At the PBEsol level, CrNb<sub>2</sub>B<sub>6</sub> (space group P6/mmm, no. 191) shows a formation energy of -0.64 eV per atom. According to MACE-MPA-0 (machine-learned potential), Ba2GaSnAs (space group P21/m) has a formation energy of -0.76 eV per atom.